- MgHf2Rh4Sn (R-3m): r2SCAN volumetric mass density 11.6 g/cm3
- BaCu4As2 (R-3m): r2SCAN (remark: elastically unstable) volumetric mass density 7.18 g/cm3
- Sc5Mg4Rh (P4/mmm): r2SCAN volumetric mass density 3.22 g/cm3
- Ba2CaZn3F12 (R-3m): r2SCAN volumetric mass density 4.78 g/cm3